Calculated properties

When one H2 molecule in organosilicate glass (SiCOH) with two methyl groups to three Si (modelled as Si27C18O45H54) (at one cell's lowest site, centred 2.83 Å from the nearest atom of the undisturbed glass, closest contact H to H 2.81 Å) is calculated with r²SCAN+rVV10 (remark: not checked against measurements; the glass is a bond-switching model), the solution energy (from the free gas, negative if bound) is -0.14 eV and the zero-point correction to the solution energy is 0.05 eV.